Simulation summary

We ran r²SCAN on a (001)-oriented surface of Au<sub>2</sub>Sr (space group Imma) (top layer Sr, then 2 Au) and found that its surface energy per unit area is 0.89 J/m^2.
When the (10-11) surface of SrAg2S2 (space group P-3m1) (ending in Ag over S) is calculated with r²SCAN, the surface energy per unit area is 0.36 J/m^2.
When a (110)-oriented surface of cubic double perovskite MoCaBa<sub>2</sub>O<sub>6</sub> (top layer 2 O, then Ba<sub>2</sub>CaMoO<sub>2</sub>) is calculated with r²SCAN, the surface energy per unit area is 1.04 J/m^2.
We ran r2SCAN+rVV10 on a (100)-oriented surface of ZnCaSrAs<sub>2</sub> (space group Cmc2<sub>1</sub>) (top layer ZnCaSrAs2, then ZnCaSrAs2) and found that its surface energy per unit area is 1.14 J/m^2.
We ran r²SCAN on a (011)-oriented surface of Fe<sub>2</sub>SrOS<sub>2</sub> (space group Pmmn) (top layer FeS<sub>2</sub>, then Sr) and found that its surface energy per unit area is 0.52 J/m^2.
We ran r²SCAN on a (110)-oriented surface of Co<sub>3</sub>Hf<sub>2</sub>Si<sub>4</sub> (space group Pbcn) (top layer Hf, then Si) and found that its surface energy per unit area is 2.01 J/m^2.
When a (10-12)-oriented surface of Zn<sub>2</sub>CaP<sub>2</sub> (space group P-3m1) (top layer half a plane of Ca, then Zn) is calculated with r²SCAN, the surface energy per unit area is 0.84 J/m^2.
When a (111)-oriented surface of rocksalt NdP (top layer half a plane of Nd, then P) is calculated with r²SCAN, the surface energy per unit area is 1.75 J/m^2.
When a (100)-oriented surface of Cr<sub>3</sub>C<sub>2</sub> (space group Cmcm) (top layer Cr<sub>3</sub>C<sub>2</sub>, then Cr<sub>3</sub>C<sub>2</sub>) is calculated with r²SCAN, the surface energy per unit area is 2.95 J/m^2.
We ran r²SCAN on a (110)-oriented surface of CrScZnS<sub>4</sub> (space group Imma) (top layer half a plane of Zn, then S) and found that its surface energy per unit area is 0.68 J/m^2.
When the (101) surface of L10 NiPt (space group P4/mmm) (ending in NiPt over NiPt) is calculated with r²SCAN, the surface energy per unit area is 1.77 J/m^2.
We ran r²SCAN on the (001) surface of beta-Li3TaO4 (space group C2/c) (ending in Li3TaO4 over Li3TaO4) and found that its surface energy per unit area is 0.98 J/m^2.
When a (211)-oriented surface of CsSH (space group I4/m) (top layer H, then Cs<sub>2</sub>S<sub>2</sub>) is calculated with r2SCAN+rVV10, the surface energy per unit area is 0.27 J/m^2.
When the (210) surface of CsBiNb2O7 (space group Pmc21) (ending in O over O, O, Nb and CsBiO) is calculated with r²SCAN, the surface energy per unit area is 0.68 J/m^2.
We ran r²SCAN on the (131) surface of Ti5MoC6 (space group C2/m) (ending in Ti5MoC6 over Ti5MoC6) and found that its surface energy per unit area is 1.58 J/m^2.
We ran r2SCAN+U on a (001)-oriented surface of Co<sub>2</sub>TeO<sub>3</sub>F<sub>2</sub> (space group Pnma) (top layer Te, then 2 O (out of O<sub>2</sub>F<sub>2</sub>), 2 F (out of O<sub>2</sub>F<sub>2</sub>), O and 2 Co) and found that its surface energy per unit area is 0.56 J/m^2.
We ran r2SCAN+rVV10 on a (101)-oriented surface of C<sub>10</sub>H<sub>4</sub>O<sub>4</sub>Pb (space group P-1) (top layer O, then O and C) and found that its surface energy per unit area is 0.22 J/m^2.
When a (001)-oriented surface of Sr<sub>2</sub>GeO<sub>4</sub> (space group Fddd) (top layer 2 O, then Sr<sub>2</sub>Ge) is calculated with r²SCAN, the surface energy per unit area is 0.76 J/m^2.
We ran r2SCAN+rVV10 on a (110)-oriented surface of C<sub>8</sub>H<sub>10</sub>Cl<sub>2</sub>MnN<sub>4</sub>O<sub>2</sub> (space group C2/c) (top layer Cl, then half a plane of H and H) and found that its surface energy per unit area is 0.21 J/m^2.
We ran r²SCAN on a (001)-oriented surface of Sn<sub>2</sub>MgO<sub>3</sub> (space group Pnma) (top layer Sn, then O) and found that its surface energy per unit area is 0.52 J/m^2.
We ran r²SCAN on the (0001) surface of SrZr4(AsO4)6 (space group R-3) (ending in Zr over 3 O and 3 O) and found that its surface energy per unit area is 0.95 J/m^2.
When a (001)-oriented surface of Y<sub>2</sub>Si<sub>4</sub>CN<sub>6</sub> (space group P2<sub>1</sub>/c) (top layer half a plane of N, then N) is calculated with r²SCAN, the surface energy per unit area is 2.27 J/m^2.
When a (10-14)-oriented surface of MnZrB<sub>2</sub>O<sub>6</sub> (space group R-3) (top layer O, then O and MnZrB<sub>2</sub>O<sub>2</sub>) is calculated with r2SCAN+U, the surface energy per unit area is 0.96 J/m^2.
We ran r2SCAN+rVV10 on triclinic Tm2(C2O4)3·6H2O(-1 2 1) surface (space group #2) (outermost layer TmC2O6H5, subsurface CO3H) and found that its surface energy per unit area is 0.63 J/m^2.
We ran r²SCAN on a (10-11)-oriented surface of Rh<sub>3</sub>LaB<sub>2</sub> (space group P6/mmm) (top layer half a plane of Rh, then B) and found that its surface energy per unit area is 1.43 J/m^2.
When a (010)-oriented surface of high-temperature monoclinic BiPO<sub>4</sub> (top layer O, then BiPO<sub>2</sub>) is calculated with r²SCAN, the surface energy per unit area is 0.45 J/m^2.
When a (10-10)-oriented surface of 6H-perovskite MgBa<sub>3</sub>Sb<sub>2</sub>O<sub>9</sub> (top layer Ba<sub>2</sub>O<sub>2</sub> (out of Ba<sub>2</sub>Sb<sub>2</sub>O<sub>2</sub>), then 2 O, 2 Sb (out of Ba<sub>2</sub>Sb<sub>2</sub>O<sub>2</sub>) and 4 O) is calculated with r²SCAN, the surface energy per unit area is 1.15 J/m^2.
When the (130) surface of SrSc2O4 (space group Cmcm) (ending in SrO over 2 O) is calculated with r²SCAN, the surface energy per unit area is 0.91 J/m^2.
When a (100)-oriented surface of purple plague (Al<sub>2</sub>Au) (space group Fm-3m) (top layer half a plane of Au, then 2 Al) is calculated with r²SCAN, the surface energy per unit area is 1.58 J/m^2.
When a (01-11)-oriented surface of In<sub>3</sub>Pd<sub>2</sub> (space group P-3m1) (top layer In, then Pd) is calculated with r²SCAN, the surface energy per unit area is 0.91 J/m^2.
When a (100)-oriented surface of BiCsGeS<sub>4</sub> (space group P2<sub>1</sub>/c) (top layer BiS<sub>2</sub>, then S) is calculated with r2SCAN+rVV10, the surface energy per unit area is 0.26 J/m^2.
When the (0001) surface of Ti2Sn (space group P63/mmc) (ending in half a plane of Ti over TiSn) is calculated with r²SCAN, the surface energy per unit area is 1.63 J/m^2.